| Compound | Space group | System | Theory | Specific surface energy [J m-2] |
|---|---|---|---|---|
| CoPt (001) | P4/nmm | 21.7 Å film | r2SCAN meta-GGA | 1.83 |